formula, symmetry, case, theory, result
TiNbGe4, "F222, No. 22", "(1 1 0) surface plane, 4.3 Å slab", MACE-MPA-0 (machine-learned potential), surface energy per unit area 1.36 J m⁻²
Nb2VB3, "I4/mmm, No. 139", -, DFT (LDA), ΔHf -0.50 eV/atom